Ca1 F2 [Pnma, no. 62] by r2SCAN -> distance from Ca to its farthest first-shell neighbor 2.436 Å